Computed values

| compound | symmetry | functional | remark | frequency of the lowest Γ-point optical mode (negative values denote imaginary frequencies) [cm⁻¹] |
|---|---|---|---|---|
| Ge2MoNb2 | P4/mbm, tetragonal | HSE06 | - | 93.86 |
| HfInN4Zr2 | P2/m, monoclinic | PBEsol | - | 99.11 |
| BaCaHgP2 | Cmc2_1, orthorhombic | PET-OMat-S (machine-learned potential) | - | 49.02 |
| Ir2Pd3RuSi3 | Amm2, orthorhombic | PET-OMat-S (machine-learned potential) | - | 57.80 |
| C4Cr4Lu | I4/m, tetragonal | SevenNet-0 (machine-learned potential) | - | 104.0 |
| Ag2LaNaP2 | P-3m1, trigonal | PET-OMAD-S (machine-learned potential) | - | 82.02 |
| Al2CoFeMn2Pt2 | P-4m2, tetragonal | r2SCAN | doubtful: the run may have ended in a false, metastable or unconverged electronic or spin state | -315.5 |
| Mg4Ti5 | I4/mmm, tetragonal | MACE-MPA-0 (machine-learned potential) | - | -121.0 |
| GeMnRhRu | F-43m, cubic | MACE-MPA-0 (machine-learned potential) | - | 185.6 |
| TiNb2Ga3 | Cmmm | HSE06 | - | 154.6 |
| C2N2O6S2 | C2/c, monoclinic | MACE-MPA-0+D3(BJ) (machine-learned potential) | doubtful: it relaxed to a cell whose proportions differ from the given one's by over 8% | 27.16 |
| Hf2In3Sc | Cmmm, orthorhombic | PET-MAD-S 1.6 (machine-learned potential) | - | 95.59 |